Q: What does r2SCAN on HSE06 geometries give for a missing Ge atom (v_Ge) in α-quartz GeO₂ (charge -1, spin 1/2, about C1 symmetry, nucleus: Ge with 4 O at 1.73 to 1.74 Å, 4.42 Å from the atom with the most spin) (remark: this charge is never the stable one)?
A: The spin density integrated over the atom's Voronoi cell is -0.001 electrons.

Q: What does rev-vdW-DF2 give for bilayer SnSe₂ stacked AbC AcB with one layer rotated in plane by 180° (out-of-plane pressure of 8 GPa, stacking labeled bottom to top, anions in uppercase) (remark: not checked against measurements)?
A: The valence band edge Ev relative to the vacuum above the top surface is -5.757 eV and the conduction band edge with respect to the vacuum level above the slab is -5.430 eV.

Q: What does HSE06 ΔSCF on r2SCAN+rVV10 geometries give for an F atom (bonded to Ta, and to Al of the surface) of intact adsorbed TaF5 on non-crystalline Al₂O₃ carrying 7.2 OH per nm² of surface (coverage = 0.90/nm2) (remark: its lab check passed, but had no case like this; one small patch, and a learned potential made the glass; the surface is metastable, as it has a lower form; a bond of the surface opens)?
A: The BE(F 1s) relative to E_vac of the surface prior to adsorption (single-line experimental calibration) is 690.19 eV.

Q: What does r2SCAN on r2SCAN+rVV10 geometries give for an F atom (in F5H5HfN3W; bonded to W and Hf) of the adsorbed product of the step Hf-N-H* + WF6 → Hf-N-WF5* + HF (earlier: HfCl4 binds at N-H and loses Cl as HCl, then NH3 replaces the grafted group's Cl with NH2, releasing HCl (three times)) on Si₃N₄(0001) (β phase, NH₂: 6.0 nm⁻², NH: 6.0 nm⁻²) (coverage = 0.67/nm2) (remark: the product may have lower forms)?
A: The ground-state q_Bader(F) is -0.73 e, the Bader charge of F with the core hole (hole charge included) is -0.01 e and the number of electrons gained by the adsorbate on core-hole formation from Bader analysis, which overestimates the charge transfer is 0.20.

Task: estimate the r2SCAN result for polar orthorhombic (Pca21) Hf0.5Zr0.5O2 with Se on 3.12% of the anion sites (zero stress, single Hf₁₆Zr₁₆O₆₂Se₂ SQS, single domain, axis 1 ∥ long axis, axis 3 ∥ P (fluorite reference)) (remark: not checked against measurements).
Answer: second-order elastic constant C11 352 GPa, second-order elastic constant C22 345 GPa, second-order elastic constant C33 342 GPa, second-order elastic constant C23 122 GPa, second-order elastic constant C13 103 GPa and second-order elastic constant C12 153 GPa

Q: What does HSE06 ΔSCF give for a Si atom (bonded to 4 O at 1.58 to 1.61 Å; 5.9 Å into the amorphous SiO2 from the interface) (the higher in binding energy of 2 such) in a stack of o-HfO₂(100)/a-SiO₂ heterostructure (remark: atoms' shifts narrowly missed their lab check; one small model of the interface; the frozen core made Si's shifts 12% too large in test molecules)?
A: The Si 2p core-electron binding energy shift (ΔCEBE), with the a-SiO₂ interior average set to zero is -0.01 eV.

Q: What does ωB97X-D3(BJ) give for the gas-phase ligand exchange RuOF4 + AlH3 → RuH(O)F3 + AlH2F?
A: The length of the reacting Ru–F bond in the first reactant is 1.83 angstrom, the Mayer bond order of the reacting Ru-F bond in the first reactant is 0.83, the Hirshfeld stockholder charge of the first reactant's ruthenium atom is 1.00 e, the Al–H interatomic distance for the bond undergoing reaction in the second reactant is 1.59 angstrom, the Al–H Mayer bond order in the second reactant (reacting bond) is 0.95 and the Hirshfeld (stockholder) charge of aluminum in the second reactant is 0.49 e.

Q: What does r2SCAN give for oxygen vacancy with incorporated sulfur near the interface between amorphous Al₂O₃ and the amorphous InGa₃Zn₂O₈ beneath it (0.3 angstroms inside the InGa₃Zn₂O₈ (amorphous) from interface 1) (remark: one site in one model; includes a wider rearrangement of the stack; a lower structure may be missing; not checked against measurements)?
A: The passivation reaction energy (negative if exothermic) exchanging atoms with orthorhombic S8 (Fermi level at mid-gap of amorphous InGa3Zn2O8) is 0.86 eV and the H₂S passivation energy with H₂ as by-product, negative when exothermic, Fermi level mid-gap in amorphous InGa₃Zn₂O₈ is 1.14 eV.

Task: estimate the r2SCAN+rVV10 result for a polar o-phase (Pca21) HfO₂ (001) film with 6 layers of metal ions and vacuum on both sides (polar c axis, 2 HCl adsorbed on each surface per 26 Å² cell, surfaces labeled by the as-cut polarization) (remark: not checked against measurements; the film left that phase as it relaxed, and what it became depends on the search).
Answer: cation sublattice layer spacing L1–L2 (L1 at the positive face of the polarization P) 2.298 angstrom, cation sublattice layer spacing L2–L3 (L1 at the positive face of the polarization P) 2.818 angstrom, cation sublattice layer spacing L3–L4 (L1 at the positive face of the polarization P) 2.294 angstrom, cation sublattice layer spacing L4–L5 (L1 at the positive face of the polarization P) 2.818 angstrom and cation sublattice layer spacing L5–L6 (L1 at the positive face of the polarization P) 2.298 angstrom

Q: What does a collision-limit estimate on ωB97M-V//PBE0-D3(BJ) give for the gas-phase reaction SbH2(NHMe) → SbH2 + NHMe (remark: not checked against measurements)?
A: The log10(k∞,max/s⁻¹) at 200 °C is -6.6, the log10(k∞,max/s⁻¹) at 300 °C is -2.3 and the log10(k∞,max/s⁻¹) at 400 °C is 0.7.

Q: What does B2GP-PLYP-D3(BJ)//ωB97X-D3(BJ) give for gaseous Ta(NEtMe) (name: (ethylmethylamido)tantalum) (remark: spin-contaminated)?
A: The quintet–triplet electronic energy gap (EQ − ET) is 0.47 eV.

Task: estimate the r2SCAN+rVV10 result for wurtzite ZnO alloyed with Mg at 33.3% of the cation sites (σ = 0, Zn₃₂Mg₁₆O₄₈ SQS (one configuration), homogeneous P reversal, wurtzite → h-BN-like → inverted wurtzite) (remark: not checked against measurements).
Answer: ΔEsw (switching barrier) 51.2 meV per formula unit and energy of the switched state relative to the initial state, with the dopant sites unchanged -0.1 meV per formula unit